Simulation summary

α-cristobalite SiO2(101) with 4.9 single silanols per nm², band of the O-H stretch of weakly hydrogen-bonded OH bonded to Si (mixed with the O-H stretch of OH bonded to Si; the higher in wavenumber of 2 such; one mode per cell) at the reacting site after the step O-SiMe3* + AlMe3 → O-AlMe2* + SiMe4 (earlier: SiMe3(NMe2) binds at O-H and loses NMe2 as HNMe2), 1.6 nm² cell by rev-vdW-DF2 (remark: the product may have lower forms) => average length of the bonds undergoing the stretching vibration 0.974 Å